DFT results

We ran ωB97M-V//r2SCAN+rVV10 on the reaction [C6H4N3]* + Ru(tmm)(CO)3 → [C6H4N3]Ru(tmm)(CO)2* + CO (Ru(tmm)(CO)3 = tricarbonyl(trimethylenemethane)ruthenium) at a full inhibitor layer of benzotriazole (bound by benzotriazole + OH* → C6H4N3* + H2O; 2.1 per nm²), less one molecule per cell, on amorphous SiO2 with 4.1 OH/nm² (in-plane cell area 1.45 nm²) (remark: not checked against measurements; a lower path may exist; an unconfirmed saddle; one patch of a glass that a learned potential made; the reference layer relaxed to a lower form; the slab has a lower form) and found that its transition-state energy (relative to the separated reactants) is 1.17 eV and its activation barrier (from the adsorbed state) is 1.97 eV.